At the PBEsol ΔSCF on r2SCAN+rVV10 geometries level, a surface Si atom (bonded to 3 Si, and to Cl of the adsorbate; 0.4 Å below the adsorbate-free surface's top heavy atom; one of 2 alike) beside intact adsorbed AlMeCl2 on clean Si(100)-p(2×2) with buckled dimers (coverage 0.85 per nm²) (remark: its lab check passed, but had no case like this; at best metastable, as a reacted form is lower) shows a Si 2p3/2 core ionization energy (relative to the vacuum level of the surface with no adsorbate, calibrated using one experimental peak) of 105.11 eV and a Si 2p3/2 relative binding energy (substrate line set to zero) of 0.77 eV.